Computed values

At the DFT (r2SCAN) level, MgHgSi2P4 in I-4 (temperature: 900, carriers: holes, doping: 19) shows an AMSET hole mobility along the second-best axis at 900 K of 7 cm²/(V s), a polar optical phonon (POP) fraction of intrinsic hole scattering at 900 K of 87 %, an inverse hole lifetime due to polar phonons in the impurity-free crystal at 900 K of 173.7 per ps, a hole drift mobility μ computed using AMSET at a carrier density of 10¹⁹ cm⁻³ and 900 K of 6 cm²/(V s), an electrical conductivity σ computed with AMSET for 10¹⁹ cm⁻³ hole doping at 900 K of 10 S/cm and a maximum p-type power factor along the best axis at 900 K from AMSET of 28.4 μW/(cm K²).